Computed values

Task: estimate the DFT-r2SCAN result for InAg4Au (space group Cmmm, no. 65).
Answer: density of states within about 0.2 eV of the Fermi level 0.278 states/eV per atom

Q: What does DFT-HSE06 give for a N(C) center (site 1 of 4) in Si2C (disilicon carbide) (space group Cm, no. 8) (substitution level 1/12)?
A: The density of states within about 0.4 eV of the Fermi level is 0.117 states/eV per atom.

Task: estimate the DFT-PBEsol result for a V(Ga) (q = 0) center in GaCsSe2 (space group C2/c, no. 15) (32-atom simulation cell).
Answer: net spin moment of the cell 1 μB and largest spin moment on one atom 0.264 μB

Q: What does DFT-r2SCAN give for a Be(Ge) center in Cu2GeTe3 (copper germanium telluride) (space group Cm, no. 8) (substitution level 1/5)?
A: The density of states within about 0.4 eV of the Fermi level is 0.283 states/eV per atom.